DFT results

Within DFT (PBE), a neutral Cr monovacancy (V_Cr) (6-fold site) in a sheet of Cr3AlO4Cl4 (24-atom cell) (remark: doubtful) is found to have an E_vac − E_VBM of 6.3 eV.
Within DFT (PBE), VMoGe4 (space group P2_1/m, #11) is found to have a separation of the closest pair of atoms of 2.530 Å.
Within DFT-LDA, a 2D slab of NbMoS4 (space group Pmma, #51) (2 layers) is found to have an electronic DOS in a window of about ±0.2 eV centered on the Fermi energy of 0.509 states/eV per atom.
Within DFT-LDA, TiMoPt2Ni2 (space group Cm, #8) is found to have an electronic DOS in a window of about ±0.2 eV centered on the Fermi energy of 0.682 states/eV per atom.